First-principles data

When Si dangling-bond defect of the Si_2O≡Si type near the interface of Al2O3 on Si(001) (0.6 Å into the Si from interface 1, the upper (001) face of Si against Al2O3, total charge 0, reaction: among the atoms of Si-H + HCl, a step that breaks Si-H and O-H and forms Si-Cl, Al-O and H-H) is calculated with RPBE + transition-state theory with a kT/h prefactor (remark: one path at one site in one model; a more direct path may be much lower; not checked against measurements), the log10 of the zero-point-energy-corrected forward reaction frequency in Hz (s⁻¹) at 125 °C is 3.0 and the log10 of the zero-point-energy-corrected forward reaction frequency in Hz (s⁻¹) at 400 °C is 7.3.
When a substitutional Rh dopant (RhC) in diamond (C) (total magnetic moment 1 μB for q = 0 and 0 μB for q = -1) is calculated with DD-r2SCAN (remark: the spin is unsure; such values missed their lab check), the vertical luminescence energy for conduction-band electron capture, initial defect charge 0 is 0.92 eV, the E_opt (vertical), electron photoionization to the conduction band from charge -1 is 1.53 eV, the E_em^vert (h⁺ capture, initial q = -1) is 4.05 eV and the vertical optical transition energy for hole ionization at q = 0 is 4.67 eV.
We ran rev-vdW-DF2//r2SCAN+rVV10 on the etch step *TiF + *O + HF(g) + H2O(g) → *TiF-F + *O-H + H2O(g), where F is shared with Ti (HF splitting its H-F bond over TiF and O, with H2O as the proton's relay) on fluorinated anatase TiO2(101), with 5.2 terminal F and 5.2 bridging F per nm² (at a site with one Ti that starts bonded to O at 1.86, O at 1.93, O at 1.93, O at 1.96, O at 2.00 and F at 1.98 Å, 1.16 nm² cell) (remark: not checked against measurements; an adsorbed atom ends beneath the surface) and found that its reaction energy ΔE at the most favourable site found (isolated reactants to isolated products) is 0.45 eV.
When a V_O–H pair near the Al2O3/GaN(0001) heterointerface (1.1 Å into amorphous Al2O3 from interface 2 (N face, (000-1), of GaN)) is calculated with HISS (remark: one site in one model; the defect moves or rebonds away from this site; a lower structure may be missing; the passivant doesn't stay bonded at the defect; includes a wider rearrangement of the stack; its depth differs with its charge; not checked against measurements), the energy gain on capture of a free H atom (positive if bound) without change of the charge state +2 is -0.69 eV.
When Al on the N site (AlN) in wurtzite AlN (total magnetic moment 0 μB for q = +4 and 1 μB for q = +3) is calculated with r²SCAN (remark: the same atoms are lower as another defect; one charge is never the lowest (negative U); an unsure charge correction; such energies were too low in their lab check), the vertical luminescence energy for conduction-band electron capture, initial defect charge +4 is 1.89 eV, the E_opt (vertical), electron photoionization to the conduction band from charge +3 is 4.42 eV, the E_em^vert (h⁺ capture, initial q = +3) is 0.48 eV and the vertical optical transition energy for hole ionization at q = +4 is 3.01 eV.
We ran r2SCAN+rVV10 on a free-standing (001) film of 6 cation layers cut from monoclinic (P21/c) HfO2 (2×1 cell, bare, doped with 1 N for O and 1 F for O per 53 Å² cell, dopants in the second cation layer) (remark: not checked against measurements) and found that its average bond-vector distortion on doping, cation layer 1 counted from the dopant side is 0.08 Å, its average bond-vector distortion on doping, cation layer 2 counted from the dopant side is 0.13 Å, its average bond-vector distortion on doping, cation layer 3 counted from the dopant side is 0.04 Å, its average bond-vector distortion on doping, cation layer 4 counted from the dopant side is 0.01 Å, its average bond-vector distortion on doping, cation layer 5 counted from the dopant side is 0.00 Å and its average bond-vector distortion on doping, cation layer 6 counted from the dopant side is 0.00 Å.
When the etch step (*Ge)SiH3 + H2O(g) → *GeH + SiH3(OH)(g) (H2O breaking the last Si-Ge back bond) on H-Ge(111) surface with each top Ge atom singly terminated (cell area 1.25 nm²) is calculated with r2SCAN+rVV10, the barrier ZPE correction (referenced to the adsorbed initial state) is 0.02 eV, the zero-point energy difference, transition state minus isolated reactants is 0.09 eV, the ZPE(adsorbed reactant state) − ZPE(separated reactants) is 0.07 eV and the ZPE correction to the reaction energy (separated reactants → separated products) is -0.01 eV.
We ran harmonic transition-state theory on r2SCAN+rVV10//rev-vdW-DF2 on bond scission in SiH3Cl* yielding SiH2Cl* + H* on Si-terminated Mo3Si(110) after adsorption of an additional 8.9 Si atoms nm⁻² (supercell area of 1.35 nm²) (remark: the same calculation in rev-vdW-DF2 missed its lab check on clean surfaces' barriers) and found that its log10 of the forward rate coefficient in s⁻¹ at 200 °C is 8.0, its log10 of the forward rate coefficient in s⁻¹ at 300 °C is 8.5, its log10 of the forward rate coefficient in s⁻¹ at 400 °C is 8.9, its log10 of the reverse rate constant in s⁻¹ at 300 °C, per site at unit coverages is 0.8 and its base-10 logarithm of the reactive sticking coefficient at 300 °C is -3.2.